crystal	space group	case	functional	remark	result
Si(100)-(2×1) with two H atoms per dimer, one at each end	-	surface Si atom (bonded to 3 Si, and to C of the adsorbate; level with the adsorbate-free surface's top heavy atom) beside reacted CH2 (turned into CH3 (with H from the slab, on Si)), coverage 0.85 per nm²	r2SCAN on r2SCAN+rVV10 geometries	other products may be lower	Bader effective charge of silicon in the ground state 0.78 e; final-state Bader charge of Si, including the core-hole charge -0.68 e
4H-SiC	-	Cl-F pair (Cl(C)–F(i)), 4H polytype, charge +2, on the C site with 4 Si at 1.89 Å, atom: Si with 1 F at 1.83 Å, 3 C at 1.85 to 1.86 Å and 1 Cl at 2.49 Å, 1.8 Å from the defect	r²SCAN	-	ground-state partial charge on silicon from Bader analysis 2.74 e; Si Bader charge variation ΔQ with respect to the perfect lattice 0.01 e
CH3-functionalized a-SiO2 with 4.1 Si-CH3 sites per nm²	-	surface Si atom (bonded to 3 O, and to O of the adsorbate; 1.9 Å below the adsorbate-free surface's top heavy atom) beside reacted H2O2 (split into OH (on Si) and CH4O (with CH3 from the slab, with no bond to the surface)), coverage 0.69 per nm²	r2SCAN on r2SCAN+rVV10 geometries	one small patch, and a learned potential made the glass; other products may be lower	Bader effective charge of silicon in the ground state 3.23 e; final-state Bader charge of Si, including the core-hole charge 3.49 e
clean NiSi(010) (Pnma setting, b the shortest axis)	-	surface Si atom (bonded to 4 Ni and Si, and to Al of the adsorbate; 0.1 Å above the adsorbate-free surface's top heavy atom; one of 2 alike) beside reacted AlHMe2 (split into CH4Al (on Ni and Si) and CH3 (on Si)), coverage 0.89 per nm²	r2SCAN on r2SCAN+rVV10 geometries	the thin slab distorts; the surface is metastable, as it has a lower form; other products may be lower	Bader effective charge of silicon in the ground state -0.19 e; final-state Bader charge of Si, including the core-hole charge -0.83 e
β-Si3N4	P63/m	O on N's site next to interstitial O, charge -3, on the N site with 3 Si at 1.73 to 1.74 Å	r²SCAN	-	net Bader charge of one silicon atom located 2.9 Å from the centre of the defect 3.10 e; avg. Bader charge (2 N sites, 2.9 Å from defect center) -2.28 e; net Bader charge of one nitrogen atom located 3.1 Å from the centre of the defect -2.30 e; avg. Bader charge (2 N sites, 3.4 Å from defect center) -2.30 e; net Bader charge of one silicon atom located 3.7 Å from the centre of the defect 3.07 e